MnAu$_2$Sn (Fm-3m), +1.5% uniaxial strain along [111], other dimensions held / DFT (PBEsol) / element-resolved orbital moment for the most magnetic element -0.007 μ_B / ΔE vs. the undeformed cell 1.578 meV atom⁻¹ / uniaxial tensile stress (negative in compression) 2.076 GPa
Ba$_4$NiAgO$_8$ (Cmmm), +2% uniaxial strain along [100] / PET-OMat-S (machine-learned potential) / mean atomic volume 16.3 Å^3/atom
Ga$_3$In$_4$As$_4$Sb$_3$ (R3m), +2% biaxial strain in the (0001) plane / r2SCAN meta-GGA / mean atomic volume 29.5 Å^3/atom
NaBiTi2O6 (C2/m) / DFT (PBEsol) / heat of formation -2.44 eV atom⁻¹
Cr5Al (C2/m) / HSE06 hybrid DFT / Debye temperature from elastic wave velocities 668.7 K
lithium hexafluorotitanate (P4$_2$/mnm) / G0W0+BSE / E$_B$ of the lowest-lying direct exciton 3.179 eV / E$_{opt}$ (first bright exciton) 7.097 eV / refractive index n at 589 nm with electron-hole interaction 1.515
MnRh$_2$In (P4/mmm), +1% biaxial strain in the (001) plane / WC / calculated band gap E$_g$ 0.00 eV
Pt5Ag (P4/mmm), +0.8% biaxial strain in the (100) plane / r2SCAN meta-GGA / DOS within ~0.2 eV of E$_F$ 1.344 states/eV per atom / ΔE vs. the undeformed cell 2.020 meV atom⁻¹ / average in-plane normal stress (+ tensile, − compressive) 2.564 GPa
AgAlHfSe4 (I-4) / PET-OMAD-S (machine-learned potential) / heat of formation -0.71 eV atom⁻¹
MgV$_2$B$_6$ (P6/mmm) / PET-MAD-S 1.6 (machine-learned potential) / lowest zone-center optical phonon frequency (negative if imaginary) 242.3 cm^-1
NiCo$_3$Ge$_3$Si (R3), -2.4% biaxial strain in the (10-10) plane, other dimensions held / HSE12s / calculated band gap E$_g$ 0.00 eV
As$_2$SeOBr$_2$ (Pm) / rVV10 / mean atomic volume 24.7 Å^3/atom
MoSi$_3$C$_4$ (Fmm2), Aem2 order / HSE06 hybrid DFT (remark: doubtful: it includes the strain energy of another functional's geometry) / total energy with respect to the Pmm2-ordered phase 12.21 meV atom⁻¹
TaCo2Al (Fm-3m), -1% biaxial strain in the (110) plane / MACE-MPA-0 (machine-learned potential) / mean atomic volume 12.8 Å^3/atom
zinc carbodiimide (R-3m), -1% uniaxial strain along [1-100] / r2SCAN+rVV10 / mean transverse normal strain 0.256 %
Pb3ZrTiSnO9 (Cm) / DFT (PBEsol) / harmonic mean of the directional hole effective masses 0.688 m₀